Computed values

## α-cristobalite SiO2(101) with 4.9 single silanols per nm², band of the O-H stretch of weakly hydrogen-bonded OH bonded to Hf and Si (one mode per cell) at the reacting site after the step O-HfCl3* + MeOH → O-HfCl2(OMe)* + HCl (earlier: HfCl4 binds at O-H and loses Cl as HCl), 1.6 nm² cell
PBEsol results
remark: such values missed their lab check in r2SCAN+rVV10; the product may have lower forms
harm. freq.: 3468 cm^-1